Calculated properties

## Mg2Zn4Se4STe (Cm)
r2SCAN results
formation energy: -0.99 eV per atom

## FeSbO4 (#65)
PBEsol results
remark: doubtful: it relaxed to a cell whose proportions differ from the given one's by over 8%
V/N: 11.2 Å3/atom

## Hf4CuGaC2 (P-6m2), neutral Hf vacancy (site 1 of 2), 32-atom cell
HISS results
near-Fermi-level density of states (DOS, window half-width ≈ 0.4 eV): 0.375 states/eV per atom

## Bi2LiK2Rb3 (#166)
r2SCAN results
C44: 2.29 GPa
Poisson's ratio νH in the Hill approximation: 0.299

## SnGeSeTe (#160), (11-20) slab, film thickness 6.3 Å
LAK results
ionisation energy: 4.82 eV

## La6NSe3S2 (#12)
HSE06 results
remark: doubtful: it includes the strain energy of another functional's geometry
formation energy: -2.11 eV per atom

## Ge4Si11C (#8)
MS0 results
near-Fermi-level density of states (DOS, window half-width ≈ 0.4 eV): 0.022 states/eV per atom

## NbZr2Si2 (#127)
r2SCAN results
near-Fermi-level density of states (DOS, window half-width ≈ 0.4 eV): 0.454 states/eV per atom
G_Hill: 111.2 GPa
modulus of elasticity (Hill average): 270.5 GPa
C11: 319.3 GPa
C12: 85.76 GPa
C13: 96.91 GPa

## RhPSe (#198)
mBJ results
median optical excitation energy: 3.559 eV

## HfSiO4 (I41/amd), (110) surface, 7.0 Å film
r2SCAN results
ionisation energy: 8.20 eV

## ZrRh3Ge2 (P63/mmc), neutral O interstitial, 36-atom cell
r2SCAN results
greatest distance moved by any host atom: 0.256 angstrom

## AlCr2 (#164), (10-10) slab, film thickness 14.1 Å
WC results
E_vac − EF: 3.74 eV

## Al2PdCaSi (#42)
r2SCAN results
θD from the mean sound velocity: 453.7 K

## Hf5Si3 (#193), point defect Ge_Si, substitution level 1/18
PBEsol results
energy of substitution: 0.14 eV

## NaIrS2 (P-3m1), (10-10) surface, 15.7 Å film
LDA results
surface energy σ: 1.05 J m⁻²

## AlRh2Mg (#225)
HSE06 results
V/N: 13.7 Å3/atom